DFT results

| Crystal | Space group | Functional | Remark | E_f [eV atom⁻¹] |
|---|---|---|---|---|
| MnZnGa | P4/nmm | HSE06 | doubtful | 0.02 |
| CoPdAgIn | Pmmm | r2SCAN | - | -0.06 |
| ZnHg3Se4 | R3m | PBEsol | - | -0.30 |
| NiAgTe | #129 | r2SCAN | - | -0.02 |
| CaCdCu | #129 | TM | doubtful: it includes the strain energy of another functional's geometry | -0.05 |
| TiSn3C4 | P3m1 | TM | - | 0.48 |
| ordered Ba0.75Sr0.25O | #221 | WC | - | -2.61 |
| RhCu2Zn4 | #139 | PET-OMat-S (machine-learned potential) | - | -0.21 |
| Rb2PdF3Cl | #38 | mBEEF | - | -2.24 |
| CsSrInCl6 | #149 | PBEsol | - | -1.85 |
| Zr2RhNiCu2Al2 | #115 | HSE06 | - | -0.63 |
| TiV2Rh9 | #164 | PBEsol | - | -0.49 |
| CaPbC4N4S4 | C2 | PBEsol | - | -0.15 |
| K2SCl6 | #225 | vdW-DF-C09 | - | -1.56 |
| TiTa2CN2 | #164 | PBEsol | - | -1.24 |
| ScTaN2 | #194 | MACE-MPA-0 (machine-learned potential) | - | -1.71 |